Simulation summary

CH3CN adsorbed on Ni/Si-terminated NiSi(111) by r2SCAN+rVV10//rev-vdW-DF2 (remark: the same calculation in rev-vdW-DF2 missed its lab check) -> binding energy to the surface (negative if bound) -2.13 eV, energy of formation from CH$_{4}$(g), NH$_{3}$(g) and H$_{2}$(g) 1.70 eV
SiH$_{3}$OCH(CH$_{2}$N(CH$_{3}$)$_{2}$)(CH$_{3}$)(ads) on Cu(111) by r2SCAN+rVV10//rev-vdW-DF2 (remark: the same calculation in rev-vdW-DF2 missed its lab check; some starts fell apart, so it may be short-lived) -> binding energy to the surface (negative if bound) -0.77 eV, formation energy w.r.t. CH$_{4}$(g), NH$_{3}$(g), H$_{2}$O(g), SiH$_{4}$(g) and H$_{2}$(g) 3.59 eV
atomic Cl adsorbed on a-Al$_{2}$O$_{3}$ with 7.2 OH nm⁻², 0.90 adsorbates per nm² by rev-vdW-DF2//r2SCAN+rVV10 (remark: not checked against measurements; one small patch, and a learned potential made the glass; the surface is metastable, as it has a lower form; a bond of the surface opens) -> ΔE$_{ads}$ (negative means binding) -1.12 eV, E(adsorbate/surface) − E(surface) − ½E(Cl$_{2}$) 0.30 eV
NH3 adsorbed on AlN(0001), with OH on three in four of the top Al atoms and H2O on the rest, coverage 1.00 per nm², intact by rev-vdW-DF2//r2SCAN+rVV10 (remark: not checked against measurements; the slab has an unscreened polarization field; the surface is metastable, as it has a lower form; at best metastable, as a reacted form is lower in r2SCAN+rVV10) -> ΔE$_{ads}$ (negative means binding) -0.48 eV
CO2 adsorbed on N-terminated ε-TaN(10-11) by rev-vdW-DF2 (remark: this method missed its lab check) -> binding energy to the surface (negative if bound) -2.57 eV, energy of formation from H$_{2}$O(g), CH$_{4}$(g) and H$_{2}$(g) -0.59 eV
AlMe2Cl adsorbed on dried amorphous SiO2, with strained, exposed Si and 1.4 free OH per nm², molecular adsorption, coverage 0.69 nm⁻² by rev-vdW-DF2//r2SCAN+rVV10 (remark: the same calculation in r2SCAN+rVV10 missed its lab check; one small patch, and a learned potential made the glass; counts from the monomer, though the vapour can be largely dimers; the surface is metastable, as it has a lower form; at best metastable, as a reacted form is lower in r2SCAN+rVV10) -> ΔE$_{ads}$ (negative means binding) -1.60 eV
atomic hydrogen adsorbate on unpassivated GaN(10$\bar{1}$0), 1.01 adsorbates per nm² by r2SCAN+rVV10 (remark: not checked against measurements) -> ΔE$_{ads}$ (negative means binding) -3.08 eV, E(adsorbate/surface) − E(surface) − ½E(H$_{2}$) -0.75 eV
Mo(N(CH3)2)4 adsorbed on Mo(110) precovered with 3.4 N(CH3)2 per nm², supercell area of 1.75 nm² by r2SCAN+rVV10//rev-vdW-DF2 (remark: the same calculation in rev-vdW-DF2 missed its lab check on clean surfaces) -> binding energy to the surface (negative if bound) -1.27 eV
MoO$_{2}$Cl$_{2}$/MoSi$_{2}$(10$\bar{1}$1) (hexagonal phase, Si termination) by RPBE//rev-vdW-DF2 (remark: the same calculation in rev-vdW-DF2 missed its lab check) -> binding energy to the surface (negative if bound) -1.58 eV, E$_{f}$ (vs. Mo(s), HCl(g), H$_{2}$O(g), H$_{2}$(g)) -2.32 eV
O2 adsorbed on hydroxylated β-Ga2O3(010), with 5.8 terminal OH and 5.8 bridging OH per nm², coverage 0.73 per nm², intact by r2SCAN+rVV10 (remark: not checked against measurements) -> ΔE$_{ads}$ (negative means binding) -0.22 eV
HCl on Si-terminated NiSi$_{2}$(111) by rev-vdW-DF2 (remark: this method missed its lab check) -> binding energy to the surface (negative if bound) -0.20 eV
chd adsorbed on W(110), chd: 1,3-cyclohexadiene by optB88-vdW//rev-vdW-DF2 (remark: the same calculation in rev-vdW-DF2 missed its lab check) -> binding energy to the surface (negative if bound) -2.49 eV, formation energy ΔE$_{f}$ with respect to gaseous CH$_{4}$ and H$_{2}$ 4.02 eV